First-principles data

## Ba2MnZrSe5 [Cmc2_1, orthorhombic], T = 300 K
r²SCAN+rVV10 results
third-order force as a percentage of the second-order force for classical thermal displacements: 20
percentage contribution of four-phonon processes to the scattering of heat-carrying phonons: 9
percentage of lattice thermal conductivity from wave-like tunnelling: 14

## Cs3Ti2Cl9 [P6_3/mmc, hexagonal]
r²SCAN+U+rVV10 results
distance between the nearest titanium and chlorine atoms: 2.35 Å
distance between the nearest cesium and chlorine atoms: 3.58 Å